Q: What does r²SCAN+rVV10 with HSE06 band edges give for ML arsenene supported on RuAl(110) (remark: the sheet didn't stay whole; this method failed a lab check: a barrier's change between two contacts, against spectra)?
A: The Schottky barrier height for electrons is 0.878 eV and the Schottky barrier height for holes is 1.23 eV.